DFT results

compound  space group  theory  density [g/cm³]  energy above competing phases [meV/atom]  cohesive energy [eV/atom]
ordered In0.2Ga0.8Sb  R3m, rhombohedral  r2SCAN+rVV10  5.60  15  3.05